DFT results

We ran HSE06 on Nb3AsTe3 (P6_3/m) (r2SCAN-relaxed structure) and found that its product ρλ of resistivity and mean free path (constant mean free path, along a) is 102 ×10⁻¹⁶ Ω m², its product ρλ of resistivity and mean free path (constant mean free path, along c) is 30.2 ×10⁻¹⁶ Ω m² and its product ρλ of resistivity and mean free path (constant mean free path, from the conductivity's mean over directions) is 56.9 ×10⁻¹⁶ Ω m².

We ran r2SCAN on ZrPtGa (P-62m) (r2SCAN structure) and found that its product ρλ of resistivity and mean free path (constant mean free path, along a) is 418 ×10⁻¹⁶ Ω m², its product ρλ of resistivity and mean free path (constant mean free path, along c) is 9.68 ×10⁻¹⁶ Ω m² and its product ρλ of resistivity and mean free path (constant mean free path, from the conductivity's mean over directions) is 27.7 ×10⁻¹⁶ Ω m².

We ran HSE06 on Pd5TlSe (P4/mmm) (r2SCAN-relaxed structure) and found that its product ρλ of resistivity and mean free path (constant mean free path, along a) is 20.5 ×10⁻¹⁶ Ω m², its product ρλ of resistivity and mean free path (constant mean free path, along c) is 21.9 ×10⁻¹⁶ Ω m² and its product ρλ of resistivity and mean free path (constant mean free path, from the conductivity's mean over directions) is 20.9 ×10⁻¹⁶ Ω m².

We ran LAK on SrAg5 (P6/mmm) (remark: not checked against measurements) and found that its product ρλ of resistivity and mean free path (constant mean free path, along a) is 14.6 ×10⁻¹⁶ Ω m², its product ρλ of resistivity and mean free path (constant mean free path, along c) is 8.03 ×10⁻¹⁶ Ω m² and its product ρλ of resistivity and mean free path (constant mean free path, averaged over directions) is 11.5 ×10⁻¹⁶ Ω m².

When YNiIn2 (Cmcm) (r²SCAN geometry, a < c < b setting) is calculated with r2SCAN+SOC, the product ρλ of resistivity and mean free path (constant mean free path, along a) is 14.3 ×10⁻¹⁶ Ω m², the product ρλ of resistivity and mean free path (constant mean free path, along b) is 22.3 ×10⁻¹⁶ Ω m², the product ρλ of resistivity and mean free path (constant mean free path, along c) is 25.3 ×10⁻¹⁶ Ω m² and the product ρλ of resistivity and mean free path (constant mean free path, from the conductivity's mean over directions) is 19.4 ×10⁻¹⁶ Ω m².

When YPdZn (Pnma) (r2SCAN structure, axes b < a < c) is calculated with r2SCAN, the product ρλ of resistivity and mean free path (constant mean free path, along a) is 15.9 ×10⁻¹⁶ Ω m², the product ρλ of resistivity and mean free path (constant mean free path, along b) is 10.3 ×10⁻¹⁶ Ω m², the product ρλ of resistivity and mean free path (constant mean free path, along c) is 36.9 ×10⁻¹⁶ Ω m² and the product ρλ of resistivity and mean free path (constant mean free path, from the conductivity's mean over directions) is 16.0 ×10⁻¹⁶ Ω m².

We ran LAK on LuNiGa2 (Cmcm) (r2SCAN structure, axes a < c < b) and found that its product ρλ of resistivity and mean free path (constant mean free path, along a) is 11.7 ×10⁻¹⁶ Ω m², its product ρλ of resistivity and mean free path (constant mean free path, along b) is 19.8 ×10⁻¹⁶ Ω m², its product ρλ of resistivity and mean free path (constant mean free path, along c) is 21.2 ×10⁻¹⁶ Ω m² and its product ρλ of resistivity and mean free path (constant mean free path, from the conductivity's mean over directions) is 16.4 ×10⁻¹⁶ Ω m².

When Pt5HgP (P4/mmm) (r2SCAN-relaxed structure) is calculated with r2SCAN, the product ρλ of resistivity and mean free path (constant mean free path, along a) is 15.1 ×10⁻¹⁶ Ω m², the product ρλ of resistivity and mean free path (constant mean free path, along c) is 16.5 ×10⁻¹⁶ Ω m² and the product ρλ of resistivity and mean free path (constant mean free path, from the conductivity's mean over directions) is 15.5 ×10⁻¹⁶ Ω m².